Calculated properties

Q: What does GGA-PBEsol give for the (100) surface of orthorhombic TiGaSb (No. 43) (5.3 Å film)?
A: The surface energy is 0.90 J/m2.

Task: estimate the GGA-PBE result for a (001) film of Pd (about 10 Å thick, with Cu for the outermost Pd).
Answer: work function 4.14 eV